ferroelectric orthorhombic HfO2, nearest-neighbor Zr_{Hf}–Y_{Hf} pair, charge 0, spin 1/2, about C1 symmetry, nucleus: O with 3 Hf at 2.05 to 2.15 Å, 2.7 Å from the atom with the most spin by PBEsol on HSE06 geometries (remark: the electron may be partly the host's own) → isotropic ¹⁷O hyperfine coupling a -4.11 MHz, axial ¹⁷O hyperfine coupling b (A∥ = a + 2b) -10.5 MHz, quadrupole coupling eQVzz/h of ¹⁷O 0.85 MHz, net spin on the atom (in its Voronoi cell) 0.066 electrons
alpha-Al2O3 [R-3c], Mg on Al's site next to Zn on Al's site, charge -1, spin 1/2, about C1 symmetry, nucleus: O with 2 Al at 1.86 to 1.97 Å, 1 Mg at 1.98 Å and 1 Zn at 2.08 Å, with the most spin by DD-PBE0 on HSE06 geometries (remark: HSE06, which gave the structure, may spread the hole too far) → isotropic ¹⁷O hyperfine coupling a -45.8 MHz, axial ¹⁷O hyperfine coupling b (A∥ = a + 2b) -98.2 MHz, quadrupole coupling eQVzz/h of ¹⁷O -12.3 MHz, net spin on the atom (in its Voronoi cell) 0.613 electrons
monoclinic ZrO2 [P21/c], Nb on Zr's site next to Sr on Zr's site, charge -2, spin 1/2, about C1 symmetry, nucleus: O with 1 Nb at 2.04 Å and 2 Zr at 2.08 to 2.14 Å, 2.04 Å from the atom with the most spin by HSE → isotropic ¹⁷O hyperfine coupling a 3.30 MHz, axial ¹⁷O hyperfine coupling b (A∥ = a + 2b) -3.62 MHz, quadrupole coupling eQVzz/h of ¹⁷O -1.69 MHz, field-gradient asymmetry η 0.88, net spin on the atom (in its Voronoi cell) 0.033 electrons, net p spin on the atom (in its PAW sphere) 0.005 electrons
anatase O2Ti [I41/amd], nearest-neighbor Y_{Ti}–Y_{Ti} pair, charge -1, spin 1/2, about C1 symmetry, nucleus: O with 3 Ti at 1.91 to 1.99 Å, 2.6 Å from the atom with the most spin by PBEsol on HSE06 geometries → isotropic ¹⁷O hyperfine coupling a -10.4 MHz, axial ¹⁷O hyperfine coupling b (A∥ = a + 2b) -12.2 MHz, net spin on the atom (in its Voronoi cell) 0.077 electrons